DFT results

Formula & Space group & Case & Functional & Result \\
\hline
Li$_{2}$ZnOSe & P4/mmm & uniaxially strained by +1.2% along [100] & PBE0 & calculated smallest valence-to-conduction band gap at the same k-point 2.077 eV \\
MnPS3 & C2/m & +0.75% uniaxial strain along [010] & rev-vdW-DF2 & volume per atom 20.0 Å³/atom \\